| Compound | System | Functional | Remark | Result |
|---|---|---|---|---|
| the reaction MoO2F2* → MoO2F* + F* on Mo(110) precovered with 10.7 NH per nm² | 1.12 nm² cell | optB88-vdW//rev-vdW-DF2 | the same calculation in rev-vdW-DF2 missed its lab check on clean surfaces' barriers; the barrier may be too high, as the path starts above the reactants' lowest state; the layer rearranges into a higher form than its reference, and a lower one may exist | energy of the transition state relative to the gas-phase reactant -1.85 eV; energy of the transition state less that on the clean surface, both relative to the gas 1.82 eV |
| step CH3CH2I* → CH3CHI* + H* on COD-precovered Ru(0001) (1.3 COD/nm²) | 1.59 nm² cell, cod: 1,5-cyclooctadiene | r²SCAN+rVV10//rev-vdW-DF2 | the same calculation in rev-vdW-DF2 missed its lab check on clean surfaces' barriers; a lower path, on which other bonds change too, may exist; any barrier to entering the layer is left out; a reactant or product has no intact minimum; further bonds break past the saddle | energy of the transition state relative to the gas-phase reactant -0.52 eV |